Calculated properties

crystal	space group	system	method	remark	result
non-polar orthorhombic (Pbcn) HfO2 with N on 3.12% of the anion sites and compensating vacancies on 1.56% of the O sites	-	Hf32O61N2 supercell, zero stress	HSE06 on r2SCAN+rVV10 geometries	not checked against measurements	energy relative to the polar Pca21 phase 30.3 meV per formula unit
dipolar dissociation (DD) channel e⁻ + POF2 → O⁻ + [PF2]⁺ + e⁻ (gas phase)	-	-	ωB97M-V//ωB97X-D3(BJ)	not checked against measurements	thermochemical threshold energy at 0 K 12.30 eV
TiAl3	I4/mmm	Cl migration by the interstitial mechanism, in the fastest direction, within the (001) plane	RPBE + harmonic transition-state theory on rescaled r2SCAN geometries and vibrations	not checked against measurements; most of the impurity would be trapped at vacancies, so a measured diffusivity would be lower	log10 of the diffusivity in m²/s (100 °C) -9.9; log10 of the diffusivity in m²/s (400 °C) -8.3; log10 of the diffusivity in m²/s (800 °C) -7.6; activation energy of diffusion (Arrhenius slope at 400 °C) 0.26 eV; log10 of the diffusion prefactor D0 in m²/s (400 °C) -6.4
loss of one F atom from adsorbed SiClF2 to the surface, forming SiClF* and F*, on Si-terminated Mo3Si(110)	-	-	harmonic transition-state theory on optB88-vdW//rev-vdW-DF2	the same calculation in rev-vdW-DF2 missed its lab check on barriers	log10 of the forward rate constant in s⁻¹ (200 °C) 5.9; log10 of the forward rate constant in s⁻¹ (300 °C) 7.1; log10 of the forward rate constant in s⁻¹ (400 °C) 8.0; log10 of the backward rate constant in s⁻¹ (300 °C, per site at unit coverages) 10.8